Calculated properties

cubic diamond (C), substitutional vanadium, in its lowest form at each charge | HSE | lowest principal value of the force dipole tensor at defect charge q = 0 (positive when it dilates the crystal): 29.4 eV | intermediate principal elastic dipole component, charge 0 (sign convention: positive = expansive): 29.4 eV | maximum eigenvalue of the elastic dipole tensor Pij for q = 0 (positive = expansive): 36.2 eV
polar orthorhombic HfO2 (Pca21), Al_Hf–V_O, in its lowest form at each charge | HSE (remark: the supercell may bias an open shell's anisotropy; not checked against measurements) | lowest principal value of the force dipole tensor at defect charge q = 0 (positive when it dilates the crystal): -16.9 eV | intermediate principal elastic dipole component, charge 0 (sign convention: positive = expansive): -11.0 eV | maximum eigenvalue of the elastic dipole tensor Pij for q = 0 (positive = expansive): -1.4 eV
wurtzite ZnO, point defect O_i, in its lowest form at each charge | DD-r2SCAN (remark: not checked against measurements) | lowest principal value of the force dipole tensor at defect charge q = 0 (positive when it dilates the crystal): 9.3 eV | intermediate principal elastic dipole component, charge 0 (sign convention: positive = expansive): 9.6 eV | maximum eigenvalue of the elastic dipole tensor Pij for q = 0 (positive = expansive): 12.8 eV
cubic InP (F-43m), point defect P_In, in its lowest form at each charge | DD-r2SCAN | lowest principal value of the defect elastic dipole, q = +1, Fermi energy at the valence-band maximum (expansion positive): -7.1 eV | median eigenvalue of Pij for q = +1 and EF = Ev (positive = lattice expansion): -7.1 eV | P1 in the +1 charge state for EF = Ev (elastic dipole principal values ordered P1 ≥ P2 ≥ P3, positive for dilatation of the crystal): 1.3 eV
rutile SnO2 (P42/mnm), point defect Cu_Sn, in its lowest form at each charge | DD-r2SCAN (remark: the spin is unsure; the supercell may bias an open shell's anisotropy; not checked against measurements) | lowest principal value of the force dipole tensor at defect charge q = 0 (positive when it dilates the crystal): -10.2 eV | intermediate principal elastic dipole component, charge 0 (sign convention: positive = expansive): -6.8 eV | maximum eigenvalue of the elastic dipole tensor Pij for q = 0 (positive = expansive): -1.2 eV
MgO (Fm-3m), B_Mg–F_O, in its lowest form at each charge | r²SCAN (remark: not checked against measurements) | lowest principal value of the force dipole tensor at defect charge q = 0 (positive when it dilates the crystal): -1.6 eV | intermediate principal elastic dipole component, charge 0 (sign convention: positive = expansive): 11.1 eV | maximum eigenvalue of the elastic dipole tensor Pij for q = 0 (positive = expansive): 21.4 eV
diamond cubic Si (Fd-3m), B_Si–V_Si, in its lowest form at each charge | DD-r2SCAN | lowest principal value of the defect elastic dipole, q = +1, Fermi energy at the valence-band maximum (expansion positive): -14.7 eV | median eigenvalue of Pij for q = +1 and EF = Ev (positive = lattice expansion): -14.7 eV | P1 in the +1 charge state for EF = Ev (elastic dipole principal values ordered P1 ≥ P2 ≥ P3, positive for dilatation of the crystal): -1.2 eV
InGaZnO4 (P2/m), interstitial N, with its cations ordered, in the lowest form on its migration path | GGA-PBEsol (remark: a rival form or path lies close; not checked against measurements) | lowest principal value of the defect elastic dipole, q = -1, Fermi energy at the valence-band maximum (expansion positive): 2.6 eV | median eigenvalue of Pij for q = -1 and EF = Ev (positive = lattice expansion): 11.3 eV | P1 in the -1 charge state for EF = Ev (elastic dipole principal values ordered P1 ≥ P2 ≥ P3, positive for dilatation of the crystal): 20.5 eV